Calculated properties

Calculations on the band of the symmetric N-H stretch of weakly hydrogen-bonded NH2 bonded to Al (4 modes per cell) at the reacting site before the step N-H* + Hf(NMe2)4 → N-Hf(NMe2)3* + HNMe2 on AlN(10-10) surface with each top-layer Al capped by one NH₂ and each top-layer N by one H (0.9 nm² supercell) with r2SCAN+rVV10 (remark: rough for a hydrogen-bonded group) yield an anharmonic wavenumber (Morse estimate) of 3281 cm-1. With r2SCAN+rVV10, we obtain for the band of the O-H stretch of weakly hydrogen-bonded OH bonded to Si (one mode per cell) at the reacting site before the step O-H* + Si(nPr)Cl3 → O-Si(nPr)Cl2* + HCl on SiO₂(101) (α-cristobalite, 4.9 single silanols/nm²) (1.6 nm² supercell) (remark: such values missed their lab check in r2SCAN+rVV10; rough for a hydrogen-bonded group) an anharmonic wavenumber (Morse estimate) of 3500 cm-1. Calculations on the band of the antisymmetric N-H stretch of weakly hydrogen-bonded NH2 bonded to Si (one mode per cell) at the reacting site after the step N-MoCl4* + NH3 → N-MoCl3(NH2)* + HCl (earlier: MoCl5 binds at N-H and loses Cl as HCl; one surface proton had also moved) on β-Si₃N₄(0001) with 6.0 NH₂/nm² and 6.0 NH/nm² (1.5 nm² supercell) with r2SCAN+rVV10 (remark: such values missed their lab check in r2SCAN+rVV10; the product may have lower forms; rough for a hydrogen-bonded group) yield an anharmonic wavenumber (Morse estimate) of 3409 cm-1. With r2SCAN+rVV10, we obtain for the band of the O-H stretch of hydrogen-bonded OH bonded to two Hf (the higher in wavenumber of 2 such; one mode per cell) at the reacting site after the step O-H* + MoO2Cl2 → O-MoO2Cl* + HCl on hydroxylated monoclinic HfO₂(-111) slab carrying 2.3 bridging and 2.3 terminal OH groups per square nanometer (1.3 nm² supercell) (remark: such values missed their lab check in r2SCAN+rVV10; the product may have lower forms; rough for a hydrogen-bonded group) an anharmonic wavenumber (Morse estimate) of 3469 cm-1. With r2SCAN+rVV10, we obtain for the band of the O-H stretch of hydrogen-bonded OH bonded to two Al (one mode per cell) at the reacting site after the step O-H* + O-HfCl3* → (O)2HfCl2* + HCl (earlier: HfCl4 binds at O-H and loses Cl as HCl) on hydroxylated α-Al₂O₃(0001) slab bearing 15.3 bridging OH per square nanometer of surface (1.4 nm² supercell) (remark: such values missed their lab check in r2SCAN+rVV10; the product may have lower forms; rough for a hydrogen-bonded group) an anharmonic wavenumber (Morse estimate) of 3454 cm-1. Calculations on the band of the symmetric N-H stretch of weakly hydrogen-bonded NH2 bonded to Ga (6 modes per cell) on GaN(10-10) surface with each top-layer Ga capped by one NH₂ and each top-layer N by one H (1.0 nm² supercell) with r2SCAN+rVV10 (remark: rough for a hydrogen-bonded group) yield an anharmonic wavenumber (Morse estimate) of 3222 cm-1. With r2SCAN+rVV10, we obtain for the band of the O-H stretch of hydrogen-bonded OH bonded to Si (mixed with the N-H stretch of hydrogen-bonded NH bonded to two Si; the lower in wavenumber of 2 such; one mode per cell) on amorphous Si₂N₂O slab bearing 1.7 NH₂, 3.4 OH and 3.4 NH per square nanometer of surface (1.2 nm² supercell) (remark: such values missed their lab check in r2SCAN+rVV10; one small patch, and a learned potential made the glass; rough for a hydrogen-bonded group) an anharmonic wavenumber (Morse estimate) of 3375 cm-1.